Calculated properties

r2SCAN with a full core hole predicts that an O atom (neighbours Zn at 2.04 Å (which has 4 O), In at 2.11 Å (5 O), In at 2.15 Å (6 O), In at 2.20 Å (5 O)) in low-density amorphous InGaZnO$_4$ (4.75 g/cm³) (melt-quench model no. 5, without defects, 1 eV smearing, energy calibration from the experimental ZnO peak position) (remark: not checked against measurements; a learned potential made the glass) has a peak absorption cross section at the oxygen K edge (1st peak out of 3) of 0.90 Mb, an O K-edge XANES peak height (absolute cross section, 2nd of 3 peaks) of 0.78 Mb and an oxygen K-edge X-ray absorption cross section at peak 3 of 3 of 0.74 Mb.